| compound | space group | case | functional | remark | energy of substitution [eV] |
|---|---|---|---|---|---|
| monoclinic Hg₂Zn₃S₂Te₃ | Cm | substitutional Ga on the Zn site (site 1 of 3), on 1 of 9 sublattice sites | revTPSS | doubtful: it includes the strain energy of another functional's geometry | 0.79 |
| trigonal CdZn₃O₄ | P3m1 | substitutional Ga on the Zn site (site 2 of 3), on 1 of 12 sublattice sites | PET-OMat-S (machine-learned potential) | - | -0.49 |
| CuAu-type CuInSe₂ | - | substitutional Zn on the In site, on 1 of 8 sublattice sites | DFT-r2SCAN | doubtful | 0.04 |
| In6TeSe3S2 | - | I substituting for S in a sheet, 1 in 6 | PBE+D4 | doubtful: it includes the strain energy of another functional's geometry | 1.01 |
| orthorhombic In₃GaAs₃Bi | Amm2 | substitutional Se on the As site (next to 2 Ga and 2 In), on 1 of 12 sublattice sites | DFT-r2SCAN | - | -0.13 |
| A15 Nb₃Ga | - | substitutional Zn on the Ga site, on 1 of 8 sublattice sites | DFT-r2SCAN | doubtful: it includes the strain energy of another functional's geometry | 0.88 |
| A15 Nb₃Ge | - | substitutional As on the Ge site, on 1 of 8 sublattice sites | DFT (LDA) | doubtful: it includes the strain energy of another functional's geometry | -0.32 |
| hexagonal In₂GaAlO₆ | P6̄m2 | substitutional Ge on the Al site, on 1 of 4 sublattice sites | revPBE+D3(BJ) | doubtful: it includes the strain energy of another functional's geometry | 4.58 |